DFT results

formula; space group; case; method; remark; result
Co4 Ga1 In1 Y4; C2; spins ferromagnetic; DFT (LDA); -; "near-Fermi-level density of states (DOS, window half-width ≈ 0.2 eV) 0.871 states/eV per atom; maximum site-projected spin moment 0.000 μB"
Ag8 Au1; I4/mmm; +1.5% biaxial strain in the (001) plane; DFT-PBEsol; -; "near-Fermi-level density of states (DOS, window half-width ≈ 0.2 eV) 0.257 states/eV per atom; strain energy 2.109 meV atom⁻¹; avg. in-plane stress (+ = tension) 1.366 GPa"
Cr2CoGe; P4/mmm; -; DFT-r2SCAN; -; "near-Fermi-level density of states (DOS, window half-width ≈ 0.2 eV) 0.878 states/eV per atom; mean magnitude of the group velocity on the Fermi surface 2.252 10⁵ m/s"
Cd1 Ir7; Fm-3m; -; rMS-RPBEl; doubtful; near-Fermi-level density of states (DOS, window half-width ≈ 0.2 eV) 0.790 states/eV per atom
Ti2ZnGa; P4/mmm; -; rSCAN; -; "near-Fermi-level density of states (DOS, window half-width ≈ 0.2 eV) 0.844 states/eV per atom; mean magnitude of the group velocity on the Fermi surface 2.690 10⁵ m/s"
ordered TiSi0.5Ge0.5; Pmmm; +3% shear strain between [001] and [100]; LAK; -; "near-Fermi-level density of states (DOS, window half-width ≈ 0.2 eV) 0.522 states/eV per atom; mean magnitude of the group velocity on the Fermi surface 3.968 10⁵ m/s; strain energy 2.958 meV atom⁻¹; shear component of the stress tensor 1.989 GPa"
Ta5W4Mo; P4/mmm; -; r2SCAN-L; -; near-Fermi-level density of states (DOS, window half-width ≈ 0.2 eV) 0.749 states/eV per atom
La1 Pd6 Zr1; P4/mmm; +1.5% uniaxial strain along [100]; WC; -; near-Fermi-level density of states (DOS, window half-width ≈ 0.2 eV) 0.189 states/eV per atom
Al1 Ga1 P1 Ta6; P-6; on the lattice of Zr6AlGaP; rev-vdW-DF2; -; near-Fermi-level density of states (DOS, window half-width ≈ 0.2 eV) 0.662 states/eV per atom
Ti3PbO; Pm-3m; on the lattice of Ti3SnO; optB88-vdW; -; "near-Fermi-level density of states (DOS, window half-width ≈ 0.2 eV) 1.152 states/eV per atom; spin polarisation of the electronic states near the Fermi level -11.33 %; maximum site-projected spin moment 0.668 μB"
As2 S3 Sb4 Te1; Cm; +0.8% uniaxial strain along [010]; rev-vdW-DF2; -; "near-Fermi-level density of states (DOS, window half-width ≈ 0.2 eV) 0.026 states/eV per atom; strain energy 0.294 meV atom⁻¹; uniaxial stress (+ tensile, − compressive) 0.471 GPa"
Cu3 Fe4 Pt2; Imm2; on the lattice of Fe4Pd3Pt2; DFT-PBEsol; -; "near-Fermi-level density of states (DOS, window half-width ≈ 0.2 eV) 0.895 states/eV per atom; spin polarisation of the electronic states near the Fermi level -61.61 %; maximum site-projected spin moment 2.890 μB"
Co1 Cu1 P1; F-43m; -; optPBE-vdW; -; "near-Fermi-level density of states (DOS, window half-width ≈ 0.2 eV) 0.855 states/eV per atom; mean magnitude of the group velocity on the Fermi surface 4.294 10⁵ m/s; VRH shear modulus G 50.31 GPa; Hill-averaged Young's modulus 136.2 GPa; elastic constant C11 210.3 GPa; elastic constant C12 127.8 GPa"
Nd1 Sb1 Sc1; I4/mmm; -; DFT-r2SCAN; -; "near-Fermi-level density of states (DOS, window half-width ≈ 0.2 eV) 1.131 states/eV per atom; spin polarisation of the electronic states near the Fermi level 81.80 %; maximum site-projected spin moment 3.221 μB"
O3 Pb1 Sr1; Pm-3m; -; DFT (LDA); -; near-Fermi-level density of states (DOS, window half-width ≈ 0.2 eV) 0.308 states/eV per atom
Co1 Mn1; Pm-3m; +3% uniaxial strain along [001]; DFT-PBEsol; -; "near-Fermi-level density of states (DOS, window half-width ≈ 0.2 eV) 0.922 states/eV per atom; mean magnitude of the group velocity on the Fermi surface 3.113 10⁵ m/s; spin polarisation of the electronic states near the Fermi level 81.34 %; maximum site-projected spin moment 2.750 μB; magnetocrystalline anisotropy energy (MAE, easy axis positive) 0.022 meV atom⁻¹; magneto-crystalline anisotropy energy (MAE) per volume (positive values favour an easy axis) 0.319 MJ/m³"
Cu3 Ga2 Ni3; Pmmm; +3% biaxial strain in the (010) plane, other dimensions held; DFT-r2SCAN; -; "near-Fermi-level density of states (DOS, window half-width ≈ 0.2 eV) 0.332 states/eV per atom; strain energy 22.77 meV atom⁻¹; avg. in-plane stress (+ = tension) 9.842 GPa"
As3 B2 P1 Sb2; Cm; -; DFT-PBEsol; -; near-Fermi-level density of states (DOS, window half-width ≈ 0.2 eV) 0.196 states/eV per atom
Ca6 O1 Sc2; Fm-3m; -; AM05; -; near-Fermi-level density of states (DOS, window half-width ≈ 0.2 eV) 1.869 states/eV per atom
Ga3 La2 Zn5; P-4m2; -; DFT-HSE06; doubtful; near-Fermi-level density of states (DOS, window half-width ≈ 0.2 eV) 0.293 states/eV per atom
Ir6 Ti1 V1; P-6m2; -; DFT-r2SCAN; -; near-Fermi-level density of states (DOS, window half-width ≈ 0.2 eV) 0.530 states/eV per atom
Ca2 Co3 P1; R-3m; -; PBEsol+SOC; -; "near-Fermi-level density of states (DOS, window half-width ≈ 0.2 eV) 0.989 states/eV per atom; maximum site-projected spin moment 0.457 μB; max. abs. orbital moment on a single atom 0.045 μB"
In2 S3 Sb2 Te3; P2/m; -; rev-vdW-DF2; -; near-Fermi-level density of states (DOS, window half-width ≈ 0.2 eV) 0.228 states/eV per atom
CaFeSn2; Cmcm; -; DFT (LDA); -; "near-Fermi-level density of states (DOS, window half-width ≈ 0.2 eV) 0.809 states/eV per atom; maximum site-projected spin moment 1.876 μB"